Calculated properties

| Crystal | Case | Theory | Remark | Ground-state q<sub>Bader</sub>(Si) [e] | Bader charge on core-ionised Si, counting the hole's positive charge [e] |
|---|---|---|---|---|---|
| SiO<sub>2</sub> (amorphous, dried, strained and exposed Si, free OH: 1.4/nm²) | surface Si atom (bonded to 3 O, and to C of the adsorbate; 1.4 Å below the adsorbate-free surface's top heavy atom) beside reacted GaMe3 (split into C2H6Ga (on O) and CH3 (on Si)), areal coverage of 0.69 per square nanometer | r2SCAN on r2SCAN+rVV10 geometries | one small patch, and a learned potential made the glass; the surface is metastable, as it has a lower form; other products may be lower | 3.12 | 3.03 |
| (111) face of silicon whose topmost atoms each carry a single hydrogen atom | surface Si atom (bonded to H and 3 Si; level with the surface's top heavy atom; one of 9 alike) | r2SCAN on r2SCAN+rVV10 geometries | - | 0.69 | -0.79 |